First-principles data

We ran HSE06-D3//r²SCAN+rVV10 on O2 adsorbed on GaN(10-10) whose surface Ga and N atoms each bind a single F and a single H, respectively (coverage 1.01 per nm², reacted: split into NOH (with NH from the surface, unbound) and O (on Ga), 1 O-O bond opened) (remark: not checked against measurements; other products may be lower) and found that its E_ads for reactive adsorption from the gas phase (negative if exothermic) is -0.97 eV.
We ran HSE06 on r²SCAN+rVV10 geometries on a 6-layer stack of BN in Ab Bc Ca Ab Ca Ab stacking (stacking order: bottom → top, anions: uppercase) (remark: not checked against measurements) and found that its share of the VBM partial charge density in layer 6 from the bottom is 0.00 %, its CBM energy at the M point referenced to the top-surface vacuum level is -0.906 eV, its contribution of layer 1 from the bottom to the conduction band minimum is 3 %, its contribution of layer 2 from the bottom to the conduction band minimum is 13 %, its contribution of layer 3 from the bottom to the conduction band minimum is 26 % and its contribution of layer 4 from the bottom to the conduction band minimum is 43 %.
When the reaction Ta(N(CH3)2)4(NH)* + H* → Ta(N(CH3)2)3(NH)* + HN(CH3)2* on N-terminated ε-TaN(10-11) is calculated with rev-vdW-DF2 (remark: this method puts whole depositions too far uphill), the reaction energy with each species adsorbed separately is -1.21 eV.
When a Ga atom (bonded to 4 O at 1.80 to 1.95 Å) in non-crystalline Ga2O3 (undefected host, quenched structure no. 8) is calculated with r²SCAN with semicore states (remark: such values missed their lab check; a learned potential made the glass), the ⁷¹Ga quadrupolar coupling constant C_Q is 26.2 MHz.
When a lone manganese (Mn) atom on free-standing pristine graphene, lattice stretched 2% in both in-plane directions (saddle-point geometry for through-sheet diffusion) is calculated with r²SCAN+rVV10, the d_⊥ from the sheet mid-plane is 0.14 Å, the Bader charge of Mn is 1.22 e, the Hirshfeld moment on Mn is 2.68 μ_B, the total magnetisation is 3 μ_B, the distance of closest approach between Mn and C atoms is 1.80 Å and the energy cost of deforming the sheet is 11.58 eV.
We ran r²SCAN on Er_Ga in zinc-blende gallium phosphide [No. 216] and found that its net atomic charge of Er from Bader analysis, defect charge state 0 is 1.72 e.
We ran r²SCAN with half a core hole on an O atom (neighbours Ga at 1.84 Å (which has 5 O), Ga at 1.84 Å (4 O)) in amorphous oxide with a metal composition of In:Ga:Zn = 2:3:1 (quenched structure 7, no defects, broadening of 1 eV, energy axis shifted so the ZnO peak matches experiment) (remark: not checked against measurements; a learned potential made the glass) and found that its cross section at the 1st of 4 maxima in the O K-edge NEXAFS spectrum is 1.15 Mb, its oxygen K-edge photoabsorption cross section at peak 2 of 4 is 0.96 Mb, its photoabsorption cross-section σ at the 3rd of 4 O K-edge peaks is 0.73 Mb and its oxygen K-edge X-ray absorption cross section at peak 4 of 4 is 0.53 Mb.
We ran HSE06 on r²SCAN geometries on an O atom (bonded to 2 Ga and 2 Zn; 3.00 Å from the defect) at an O vacancy holding one H (charge +1; as H on metal; the missing O was bonded to 4 Zn; nearest metals Zn at 1.7 Å, Zn at 1.9 Å, Zn at 2.1 Å, Zn at 2.4 Å and Zn at 3.4 Å) in amorphous Ga-Zn mixed oxide with a molar Ga-to-Zn ratio of 1:2 (remark: such values missed their lab check; a learned potential made the glass) and found that its C_Q(¹⁷O) is -3.81 MHz.